DFT results

CaAl2Se4 (space group Cccm), neutral Al-on-Se antisite (site 2 of 2), 28-atom cell, from the pure elements by DFT (r2SCAN) -> formation enthalpy 5.02 eV
TaMoRu3Pt3 (space group P-6m2), Co substituting for Pt, 1 in 9 by hybrid DFT (HSE06) -> electronic density of states near the Fermi level (within about 0.4 eV) 0.422 states/eV per atom
Li2CaAg2P2 (space group R-3m, rhombohedral), (11-20) face, 10.6 Å film by DFT (r2SCAN) -> calculated minimum direct band gap 0.382 eV
TlCoF6 (space group R-3, rhombohedral), Ir replacing Co (IrCo), 1 in 4 by DFT (r2SCAN) -> lattice parameter a 5.141 Å, lattice parameter c 14.39 Å, average nearest-neighbor distance at the 6-coordinate dopant site 1.943 Å, ΔV_atom/V_atom 2.244 %
HfZrCSi (space group P4/mmm, tetragonal), (110) face, 7.5 Å film by DFT (r2SCAN) -> electronic density of states near the Fermi level (within about 0.2 eV) 0.254 states/eV per atom
HfSTe (space group P21/m, monoclinic), two-dimensional structure, 2 layers by r2SCAN+rVV10 (remark: doubtful: the gap is so narrow that the bands may be crossed or inverted) -> calculated minimum direct band gap 0.485 eV
hexagonal gadolinia, Na replacing Gd (NaGd), 8.33% Na by DFT-PBEsol -> total spin moment ms of the cell 75 μ_B, maximum atom-resolved spin moment 6.818 μ_B
La2In (space group Pnma), (001) surface, 14.6 Å film by BLYP -> electronic density of states near the Fermi level (within about 0.2 eV) 1.328 states/eV per atom
HfPdCu, (110)-cut slab, about 7 Å thick by DFT (r2SCAN) -> electronic density of states near the Fermi level (within about 0.2 eV) 0.608 states/eV per atom
Hf2In5 (space group P4/mbm, tetragonal), (100) face, 15.3 Å film by TASK -> workfunction 3.48 eV
MoRh4Pt4 (space group I4/mmm), (100) surface, 8.2 Å film by DFT-PBEsol -> electronic density of states near the Fermi level (within about 0.2 eV) 1.562 states/eV per atom
HfTa2Mn3 (space group P4/mmm, tetragonal), (110) face, 4.3 Å film by hybrid DFT (HSE06) -> workfunction 4.50 eV